Within GGA-PBE, GeMg2O6Ti in R3, No. 146 is found to have a density of 4.265 g/cm³, a mean distance to the nearest neighbour of 1.918 Å, a lattice constant a of 5.065 Å, a lattice constant c of 13.94 Å and a mean distance from the Ti site to its 6 nearest neighbours of 1.992 Å.
Within GGA-PBE, Ag3Au2Cu3Sn4 in P2/m, No. 10 is found to have a density of 9.833 g/cm³, a mean distance to the nearest neighbour of 2.712 Å, a lattice constant a of 7.072 Å, a lattice constant b of 4.012 Å, a lattice constant c of 8.724 Å and a β of the conventional cell of 109.3 °.